amorphous oxide of Ga and Zn in the atomic ratio 2:1, Ga atom (bonded to 4 O; 3.99 Å from the defect) at an O vacancy holding two H (charge 0; as two H on metals; the missing O was bonded to 2 Ga and 2 Zn; nearest metals Zn at 1.7 Å, Ga at 2.0 Å, Ga at 2.2 Å, Zn at 2.4 Å and Zn at 3.5 Å) by HSE06 on r²SCAN geometries (remark: such values missed their lab check; a learned potential made the glass) => quadrupole coupling C_Q of ⁷¹Ga -13.3 MHz
amorphous oxide of Ga and Zn in the atomic ratio 5:1, Ga atom (bonded to 5 O at 1.85 to 2.25 Å), defect-free, quenched sample 5 by r²SCAN (remark: such values missed their lab check; a learned potential made the glass; the sign means little, as η is near 1) => quadrupole coupling C_Q of ⁷¹Ga 20.1 MHz, field-gradient asymmetry η 0.96
amorphous oxide of In and Ga in the atomic ratio 1:5, Ga atom (with a share of the trapped electrons; neighbours O at 1.90, 2.07 and 2.23 Å; nearest metal Ga at 2.99 Å; 1.5 Å from the defect) at an O vacancy (charge 0; the missing O was bonded to 3 Ga; nearest metals Ga at 1.5 Å, Ga at 2.0 Å, Ga at 2.1 Å, In at 3.5 Å and Ga at 3.7 Å) by HSE06 on r²SCAN geometries (remark: such values missed their lab check; a learned potential made the glass; the sign means little, as η is near 1) => quadrupole coupling C_Q of ⁷¹Ga 30.5 MHz, field-gradient asymmetry η 0.98
amorphous Ga2O3, Ga atom (bonded to 5 O at 1.84 to 2.24 Å), defect-free, quenched sample 5 by HSE06 on r²SCAN geometries (remark: such values missed their lab check; a learned potential made the glass) => quadrupole coupling C_Q of ⁷¹Ga -19.7 MHz